crystal; case; theory; remark; barrier along the proposed path, relative to the separately adsorbed reactants [eV]
Langmuir–Hinshelwood step H2O* + O* → 2 OH* on the Al termination of NiAl(100); -; RPBE//rev-vdW-DF2; no saddle, as the path falls straight to the products; 0.05
RhCl(PF3)2* + Zn* → Rh(PF3)2* + ZnCl* over Rh(111) at an Zn precoverage of 15.9 per nm²; surface cell area 1.57 nm²; RPBE//rev-vdW-DF2; "it may split as it lands; the barrier may be too low, as DFT didn't follow the whole path; no saddle, as the path falls straight to the products; the top lies below the separated reactants or products"; -0.13